[PBEsol] hydrogen-covered silicon (110), band of the Ge-H stretch of GeH bonded to three Si (2 modes per cell) at the reacting site before the step H* + H* → H2(g) (at two top atoms that face each other across a trough (Ge-H and Ge-H)), 1.3 nm² surface cell: harmonic vibrational frequency (intensity-weighted average) = 2003 cm-1
[r²SCAN] gold in Fm-3m, interstitial Cl (Cl_i) diffusion, at the highest-energy saddle point for 3D diffusion, Cl coordinated by 7 Au: Cl Bader charge = -0.39 e, Bader atomic volume of chlorine = 15.4 Å^3
[transition-state theory with Eckart tunneling on ωB97M-V//ωB97X-D3(BJ)] the gas-phase abstraction IrH(PF3)4 + CH3 → Ir(PF3)4 + CH4 (remark: not checked against measurements; overstated, as the saddle lies below the reactants; strong spin-orbit coupling is left out): log10 of the bimolecular rate constant in cm³/(molecule·s) at 100 °C (high-pressure limit) = -13.6, log10 of the bimolecular rate constant in cm³/(molecule·s) at 200 °C (high-pressure limit) = -13.5, log10 of the bimolecular rate constant in cm³/(molecule·s) at 300 °C (high-pressure limit) = -13.4, log10 of the bimolecular rate constant in cm³/(molecule·s) at 400 °C (high-pressure limit) = -13.4
[LAK on r2SCAN geometries] amorphous phase of In-Ga-Zn-O with 5:1:6 cation stoichiometry, In atom (bonded to 6 O; 3.36 Å from the defect) at interstitial H (charge -1; as H on metal; nearest metals Zn at 1.6 Å, Zn at 1.7 Å, In at 3.1 Å, In at 3.4 Å and Zn at 3.4 Å) (remark: such values missed their lab check, which had only other elements; a learned potential made the glass; usually not the lowest form at this charge; includes a lasting rearrangement of the glass): ¹¹⁵In quadrupolar coupling constant C_Q = -186 MHz
[r2SCAN-D4//ωB97X-D3(BJ)] gas-phase reaction VOCl3 + N2H4 → VO(NH2NH)Cl2 + HCl (remark: the same calculation in ωB97M-V missed its lab check on transition metals' reaction enthalpies): ΔH_rxn at 298 K = -15.2 kJ mol⁻¹
[HSE06] N_Si associated with H near the interface between SiO2 and Si(001), model 2, depth in Si = 3.1 Å, relative to interface 1 (remark: one site in one model; not checked against measurements): energy released on trapping interstitial hydrogen from 7.0 Å inside the silicon (positive if bound, Fermi energy at the silicon valence band top) = 1.52 eV, energy gained on trapping H from an interstitial site 7.0 Å deep in the Si with EF at Si midgap = 2.27 eV, binding energy Eb vs. H_i located 7.0 Å into the Si (EF at the Si CBM, positive = bound) = 1.88 eV
[PBEsol] ruthenium in P63/mmc, atomic phosphorus adsorbed on the (0001) surface, hcp-hollow adsorption of P at the close-packed B ledge (triangular riser), binding to 1 Ru in the edge row and 2 in the terrace, line density 1/(8.1 Å), unreconstructed (01-19) vicinal face, terraces of mean width 10.5 Å bounded alternately by A and B ledges (remark: not checked against measurements; on a coarse k-mesh; may be a saddle): site energy referenced to the most favourable position at the step = 0.70 eV
[HISS] alpha-quartz silica, vacancy–P defect pair (Va_Si–P_Si), overall spin moment 1 μB when the defect charge is 0, 0 μB when it is -1, metastable arrangement when it is 0: mass-weighted atomic displacement between the relaxed 0 and -1 charge states = 2.06 amu^½ Å, max. atomic displacement, 0/-1 = 0.17 Å